Simulation summary

a bilayer of ZrSSe (Se-Zr-S from the bottom) on GaSe with its upper layer shifted 1/6 of the cell's long diagonal from AbbA AcB stacking (sites lettered from the bottom, anions in capitals, strained to a common lattice, AbbA BaC is at 1/3) was studied in r2SCAN+rVV10 (remark: not checked against measurements), where its energy relative to AbbA BaC stacking equals 36.85 meV per unit cell, its interlayer spacing between the facing atomic planes equals 3.565 Å and its electrostatic potential step (vacuum above minus below) equals -30.9 mV.